| formula | space group | system | theory | cell volume per atom [Å3/atom] |
|---|---|---|---|---|
| C2H6Zn | P21/c, monoclinic | P = 4 GPa | PBEsol+D3(BJ) | 7.1 |
| Mo2FeTe4 | P-1 | - | DFT-HSE06 | 24.6 |
| SrGeH6 | Fm-3m, cubic | - | SCAN | 16.3 |
| yttrium aluminum oxide Y3AlO6 | R3, rhombohedral | P = 9 GPa | DFT-PBEsol | 11.8 |
| C18H10S4 | P-1, triclinic | P = 2 GPa | HSE06+D3 | 10.9 |
| WGe2 | P6222 | - | SCAN | 14.8 |
| gold strontium arsenide Au4SrAs2 | R-3m, rhombohedral | - | DFT-r2SCAN | 21.1 |
| MnPtNiGa | F-43m | at 8 GPa | PET-OMat-S (machine-learned potential) | 13.1 |